DFT results

aluminum nitride (P6₃mc, No. 186), periodically ordered alloy containing 1 P_N per 8 N lattice sites, B4 parent lattice, cell formula Al₈N₇P, cell symmetry P3m1, total charge 0, tensile axis [0001], uniaxial stress conditions | RPBE | true stress σ at a tensile strain of 1% 2.72 GPa | true stress σ at a tensile strain of 2.5% 6.84 GPa | true stress σ at a tensile strain of 5% 13.5 GPa | true stress σ at a tensile strain of 7.5% 19.5 GPa | true stress σ at a tensile strain of 8.8% 22.0 GPa | true stress σ at a tensile strain of 10% 24.1 GPa
cubic silicon (Fd3̄m, No. 227), uniaxial tension along [111] superimposed on a constant hydrostatic pressure of 4 GPa, other stress components relaxed, stress and strain relative to the hydrostatic state | DFT (PBEsol) | true stress σ at a tensile strain of 1% 1.85 GPa | true stress σ at a tensile strain of 2.5% 4.58 GPa | true stress σ at a tensile strain of 5% 9.00 GPa | true stress σ at a tensile strain of 7.5% 13.1 GPa | true stress σ at a tensile strain of 10% 16.8 GPa | true stress σ at a tensile strain of 12.5% 20.0 GPa
hexagonal gallium nitride (P6₃mc, No. 186), B4 structure, stretched in the [21̄1̄0] direction, other stresses relaxed to a constant 2 GPa hydrostatic tension, stress and strain as increments from the hydrostatic state | DFT (PBEsol) | true stress σ at a tensile strain of 1% 2.78 GPa | true stress σ at a tensile strain of 2.5% 6.76 GPa | true stress σ at a tensile strain of 5% 12.8 GPa | true stress σ at a tensile strain of 7.5% 18.2 GPa | true stress σ at a tensile strain of 10% 22.8 GPa | true stress σ at a tensile strain of 12.5% 26.8 GPa
CoSi2 (Fm-3m), fluorite-type structure, in uniaxial strain normal to (100), lateral lattice held | DFT (PBEsol) (remark: past the first instability in r2SCAN) | true stress σ at a tensile strain of 45% 37.4 GPa | true stress σ at a tensile strain of 48% 37.5 GPa | true stress σ at a tensile strain of 51% 37.4 GPa | true stress σ at a tensile strain of 54% 37.1 GPa | true stress σ at a tensile strain of 57% 36.7 GPa
cubic indium phosphide (F4̄3m, No. 216), uniaxial tension along [111] superimposed on a constant hydrostatic tensile stress of 2 GPa, other stress components relaxed, stress and strain relative to the hydrostatic state | DFT (PBEsol) | true stress σ at a tensile strain of 15% 10.1 GPa | true stress σ at a tensile strain of 16.2% 9.96 GPa | true stress σ at a tensile strain of 17.5% 9.63 GPa
cubic aluminum (Fm3̄m, No. 225), uniaxial deformation normal to the (110) planes, Poisson effect suppressed | r2SCAN meta-GGA (remark: past the first instability in r2SCAN) | true stress σ at a tensile strain of 18% 11.4 GPa | true stress σ at a tensile strain of 21% 11.7 GPa | true stress σ at a tensile strain of 24% 11.9 GPa | true stress σ at a tensile strain of 27% 12.0 GPa | true stress σ at a tensile strain of 30% 12.0 GPa | true stress σ at a tensile strain of 33% 11.9 GPa
cubic gallium arsenide (F4̄3m, No. 216), [100] tensile deformation with full transverse and shear relaxation | RPBE | true stress σ at a tensile strain of 30% 15.7 GPa | true stress σ at a tensile strain of 32.5% 15.6 GPa | true stress σ at a tensile strain of 35% 15.0 GPa